First-principles data

HSE06-D3(BJ)//r2SCAN+rVV10 gives the reaction Si-H* + SiH3(NiPr2) → Si-SiH3* + HNiPr2 (ligand exchange on a hydrogen-ended surface) on Si0.5Ge0.5(100)-(2×1):H surface (one H per dimer atom) (1.22 nm² surface cell) (remark: not checked against measurements; one random arrangement of the alloy) a pre-reaction adsorption energy, negative when bound of -0.60 eV and a reaction energy with both reactants and products at infinite separation of -0.19 eV.

ωB97M-V//r2SCAN+rVV10 gives the reaction BH3(g) + H* → BH2* + H2(g) (exchange with a surface group; the two bonds swap partners) at a surface Si atom on H-terminated Si(001)-(2×1) under +3.0% in-plane strain (2.51 nm² surface cell) (remark: not checked against measurements) a pre-reaction adsorption energy, negative when bound of -0.70 eV, a reaction energy with both reactants and products at infinite separation of 0.05 eV, a ΔE_rxn from the separated reactants to the adsorbed products, prior to desorption of -0.01 eV and an energy of desorption of the gaseous product of 0.06 eV.

RPBE//r2SCAN+rVV10 gives the etch step (*O)3Si(CH3) + HF(g) → (*O)3SiF + CH4(g) (HF replacing CH3) on amorphous SiO2 with 4.1 Si-CH3 per nm² (at a site where one Si atom starts bonded to O at 1.62, O at 1.64, O at 1.67, C at 1.85 Å, 1.45 nm² cell) (remark: not checked against measurements; one patch of a glass that a learned potential made; one site of one small amorphous model) a binding energy of the reactant on the surface before reaction (negative if bound) of -0.19 eV.